First-principles data

Crystal & Symmetry & System & Theory & Result \\
\hline
ZnCd$_2$S$_3$ & P3m1, #156 & - & CHGNet 0.3.0 (machine-learned potential) & lowest optical-branch frequency at the BZ center (negative for an imaginary mode) 35.07 cm⁻¹ \\
Cu$_2$SrO$_3$ & Pmmn, #59 & uniaxial strain ε = -1% along [001] & MACE-MPA-0 (machine-learned potential) & lowest optical-branch frequency at the BZ center (negative for an imaginary mode) 21.32 cm⁻¹ \\
InLiO$_2$ & R3m, #160 & - & DFT (PBEsol) & lowest optical-branch frequency at the BZ center (negative for an imaginary mode) -57.27 cm⁻¹; one-third of the trace of the high-frequency dielectric tensor 4.061; long-wavelength index of refraction (isotropic average) 2.015; extraordinary minus ordinary refractive index -0.192 \\
Al$_3$InZn$_2$O$_8$ & R-3m, #166 & - & r2SCAN meta-GGA & lowest optical-branch frequency at the BZ center (negative for an imaginary mode) 140.6 cm⁻¹; lattice thermal conductivity (κ$_{xx}$ + κ$_{yy}$ + κ$_{zz}$)/3 at room temperature 18.75 W/(m K); phonon thermal conductivity κ$_{ph}$ in the plane normal to c at room temperature 16.88 W/(m K); lattice thermal conductivity in the c direction at room temperature 22.48 W/(m K); average κ$_L$ at room temperature (isotopically pure) 18.98 W/(m K) \\
InHgPS & R3m, #160 & - & r2SCAN meta-GGA & lowest optical-branch frequency at the BZ center (negative for an imaginary mode) 29.33 cm⁻¹ \\
AlMo$_2$ZrN$_4$ & P3m1, #156 & - & PET-OMAD-S (machine-learned potential) & lowest optical-branch frequency at the BZ center (negative for an imaginary mode) 80.39 cm⁻¹ \\
Tl2HgSiSe4 & I-42m & -1.5% biaxial strain in the (100) plane & r2SCAN meta-GGA & lowest optical-branch frequency at the BZ center (negative for an imaginary mode) 18.79 cm⁻¹ \\
AgCoV$_4$ & P4/mmm, #123 & at the lattice parameters of Ti$_4$CoAg & r2SCAN meta-GGA & lowest optical-branch frequency at the BZ center (negative for an imaginary mode) -122.2 cm⁻¹ \\
InGaAlAs3 & P3m1 & - & r2SCAN meta-GGA & lowest optical-branch frequency at the BZ center (negative for an imaginary mode) 47.81 cm⁻¹; lattice thermal conductivity (κ$_{xx}$ + κ$_{yy}$ + κ$_{zz}$)/3 at room temperature 21.36 W/(m K); phonon thermal conductivity κ$_{ph}$ in the plane normal to c at room temperature 23.80 W/(m K); lattice thermal conductivity in the c direction at room temperature 16.49 W/(m K); average κ$_L$ at room temperature (isotopically pure) 21.52 W/(m K) \\
Pt$_2$IrTi & P4/mmm, #123 & - & PET-OMat-S (machine-learned potential) & lowest optical-branch frequency at the BZ center (negative for an imaginary mode) 114.3 cm⁻¹ \\
Ni$_2$PtMn & P4/mmm, #123 & - & r2SCAN meta-GGA & lowest optical-branch frequency at the BZ center (negative for an imaginary mode) 159.8 cm⁻¹ \\
CdSn2ZnTe4 & C2/m & - & PET-MAD-S 1.6 (machine-learned potential) & lowest optical-branch frequency at the BZ center (negative for an imaginary mode) -28.22 cm⁻¹ \\
PbSnMg$_2$PAs$_3$ & P1, #1 & - & HSE06 hybrid DFT & lowest optical-branch frequency at the BZ center (negative for an imaginary mode) 61.23 cm⁻¹ \\
Cd$_4$MgSe$_5$ & I-4m2, #119 & - & PET-OMAD-S (machine-learned potential) & lowest optical-branch frequency at the BZ center (negative for an imaginary mode) 32.84 cm⁻¹ \\
AlPS4 & I-4 & - & r2SCAN+D3(BJ) & lowest optical-branch frequency at the BZ center (negative for an imaginary mode) 116.3 cm⁻¹; lattice thermal conductivity (κ$_{xx}$ + κ$_{yy}$ + κ$_{zz}$)/3 at room temperature 9.272 W/(m K); phonon thermal conductivity κ$_{ph}$ in the plane normal to c at room temperature 8.472 W/(m K); lattice thermal conductivity in the c direction at room temperature 10.87 W/(m K); average κ$_L$ at room temperature (isotopically pure) 9.359 W/(m K) \\
InIrFeHf & F-43m, #216 & under biaxial strain of +2.4% in the (110) plane & r2SCAN meta-GGA & lowest optical-branch frequency at the BZ center (negative for an imaginary mode) 145.5 cm⁻¹ \\